Computed values

Within RPBE, Lu2Ir3Si5 (space group Ibam) (remark: −4.30 eV on another face) is found to have a ΔE_O* − ΔE_OOH* from RPBE of -3.82 eV.

Within a hydrogen-like model (on r2SCAN's band mass), Mo on Cu's site in Cu3In2GaSe6 (space group C2) (remark: a hydrogen-like estimate) is found to have a defect donor level below the conduction band edge of 0.01 eV.

Within r2SCAN+rVV10, the (101) surface of Ag3SnTe3 (space group P21/c) (remark: perhaps lowered by a distortion) is found to have a surface formation energy of 0.3 J/m^2.

a cubic Nb3Te(221) slab (space group Pm-3n) was studied in r2SCAN+rVV10, where its work function equals 3.8 eV.

a delta-WN(10-12) slab was studied in r2SCAN meta-GGA, where its surface formation energy equals 1.3 J/m^2.

Carbon at an interstitial site in wadsleyite (Mg2SiO4) was studied in r2SCAN meta-GGA (remark: with the framework broken), where its binding energy of an extra carbon atom to the host lattice equals -6.26 eV.

Sr8Rh16B16F (space group C2) (no spin) was studied in r2SCAN meta-GGA, where its density equals 6.89 g/cm³, its atomization energy per atom equals 5.58 eV atom⁻¹ and its density of states at the Fermi level equals 0.199 per eV per atom.

Within RPBE, the (013) surface of Co2Si (space group Pnma) (slab: large) is found to have an Ead of O using RPBE of -0.305 eV.